First-principles data

G0W0@ωB97X-D3(BJ)//ωB97X-D3(BJ) predicts that gaseous TaCl(NH2) (name: amidochlorotantalum) (remark: not checked against measurements; a ground state's spin is unsure; spin-contaminated) has an ionisation energy of occupied level 7, counted from the highest, degenerate levels grouped of 14.7 eV, an ionisation energy of occupied level 8, counted from the highest, degenerate levels grouped of 17.2 eV, an ionisation energy of occupied level 9, counted from the highest, degenerate levels grouped of 24.5 eV and an ionisation energy of occupied level 10, counted from the highest, degenerate levels grouped of 26.7 eV.